We ran rev-vdW-DF2 on solid W(C11H19N2)2(NtBu)O (C11H19N2 has SMILES CC(C)(C)c1cc(C(C)(C)C)[n-]n1) (molecular crystal, space group P-1, Z = 2 in the primitive cell, hypothetical structure based on the Mo analogue) and found that its mean W-O bond length is 1.747 Å, its mean W-N bond length is 2.112 Å, its shortest intermolecular C-H contact is 2.64 Å, its shortest intermolecular N-H contact is 2.55 Å and its shortest intermolecular H-H contact is 2.16 Å.